Simulation summary

V3S2Te4 (P3m1), spins ferromagnetic
functional: LDA
net magnetic moment μ: 0.19 μB per atom

AgC2N3 (Pnma), +2.4% biaxial strain in the (100) plane, other dimensions held
functional: PBEsol
remark: doubtful
hole effective mass (harmonic mean over directions): 1.213 m_e

ordered Mg0.2Zn0.8S0.6Se0.4 (I-4m2)
functional: DD-r²SCANH
theoretical minimum vertical band gap: 3.663 eV

ordered Cd0.125Hg0.375Zn0.5Se (P3m1), under biaxial strain of -0.8% in the (10-10) plane
functional: Hartree-Fock
E_strained − E_unstrained: 1.061 meV per atom
mean biaxial stress (tension positive): -0.756 GPa